First-principles data

crystal & space group & case & functional & remark & electron effective mass [m_e] \\
\hline
ordered Cd₀.₂₅Zn₀.₇₅O & Cm, no. 8 & - & DFT-PBEsol & doubtful: the gap is so narrow that the bands may be inverted & 0.07 \\
In₂GaAlN₄ & Cm, no. 8 & [100] axis strained by +2.25%, remaining dimensions unchanged & DFT-PBE & - & 0.09 \\
W₂SSeTe₂ & P3m1, no. 156 & - & rev-vdW-DF2 & - & 0.49 \\
GaBN₂ & R3m, no. 160 & under 20 GPa & WC & - & 0.43 \\
KGe₂Br₅ & I4/mcm, no. 140 & in the KSn₂Br₅ lattice & DFT-PBE & doubtful & 0.40 \\
CdZnGa4O8 & F-43m & - & MS2 & - & 0.21 \\
Ga₄AlAsPSb₃ & Cm, no. 8 & uniaxially strained by -3% along [001] & DFT-PBE & doubtful & 0.04 \\
Ge₄SSe₂Te & Pm, no. 6 & uniaxially strained by -2% along [010] & rev-vdW-DF2 & doubtful & 0.25 \\
Sr2TiHfO6 & I4/m & - & vdW-DF2 & doubtful & 0.80 \\
WMo4S10 & Cm & +3% biaxial strain in the (100) plane, other dimensions held & PBE+D3(BJ) & doubtful & 0.58 \\
tetragonal γ-LiAlO₂ & - & - & DFT-PBEsol & - & 0.47 \\
ordered Ge₂.₅Si₀.₅N₄ & I4̄, no. 82 & - & DFT-PBE & - & 0.26 \\
ScIn₂GaN₄ & Cm, no. 8 & - & DFT-PBEsol & - & 0.14 \\
Pb₄SSe₂Te & C2/m, no. 12 & uniaxially strained by +1% along [010] & LDA (VWN) & doubtful: the gap is so narrow that the bands may be inverted & 0.11 \\
GeBi₂Sb₂Te₇ & P3m1, no. 156 & +3% biaxial strain parallel to (0001) & DFT (r2SCAN) & doubtful: the gap is so narrow that the bands may be inverted & 0.15 \\
Ba₃Sn₂ & P4₃2₁2, no. 96 & uniaxially strained by -1% along [001] & DFT (r2SCAN) & doubtful: the k-points may have missed a band edge, or a crossing of bands & 1.21 \\
BaCaSn₂O₆ & P4/mmm, no. 123 & - & vdW-DF-cx & - & 0.17 \\
ordered Ga₀.₅Al₀.₅N & P3m1, no. 156 & +1.5% biaxial strain parallel to (0001) & DFT-PBEsol & - & 0.23 \\
ordered GaSe₀.₅S₀.₅ & - & free-standing 2D crystal & RPBE & - & 0.20 \\
IF₃ & Cmc2₁, no. 36 & - & r²SCAN+rVV10 & doubtful & 1.80 \\
ScBiAl₂O₆ & R3, no. 146 & (0001) plane strained biaxially by +3%, remaining dimensions unchanged & DFT (r2SCAN) & - & 0.65 \\
WMoS₂Se₂ & P6̄m2, no. 187 & - & DFT (LDA) & - & 0.63 \\
NaBiTi2O6 & P4mm & at 4 GPa & DFT (LDA) & doubtful & 0.73 \\
Cs2NaFeF6 & Fm-3m & - & LDA+U & doubtful & 8.25 \\
A-type La₂O₃ & - & -3% biaxial strain parallel to (0001) & PBE+D3(BJ) & - & 1.28 \\
ZrNCl & R3̄m, no. 166 & - & rev-vdW-DF2 & - & 0.86 \\
AgY₃S₃TeSe & P6̄, no. 174 & - & revPBE & doubtful & 1.19 \\
K₂Na₂GeSe₄ & Fddd, no. 70 & - & DFT-PBE & - & 0.25 \\
LaY₃O₆ & R3, no. 146 & -1.2% biaxial strain parallel to (0001) & DFT-PBE & - & 0.56 \\
SrGeO3 & R32 & - & DFT-PBEsol & - & 0.34 \\
Si₂GeO₆ & C2, no. 5 & uniaxially strained by -0.75% along [100] & DFT-PBE & - & 0.54 \\
LiBiHf₂O₆ & C2/m, no. 12 & -0.8% biaxial strain parallel to (001) & DFT-PBE & - & 1.54 \\